Calculated properties

At the r2SCAN+D3(BJ) level, Bi substituting for Se (site 2 of 3) in SnSSe (P3m1) (1 in 12) shows a lattice constant a of 3.735 Å, a lattice constant c of 18.59 Å, a mean distance from the doped site to its 3 nearest neighbours of 3.044 Å and a change in volume per atom of 1.030 %.
At the DFT-PBEsol level, Hg2Zn4S5Se (Cm) shows a lattice constant a of 6.807 Å, a lattice constant b of 3.930 Å and a lattice constant c of 19.62 Å.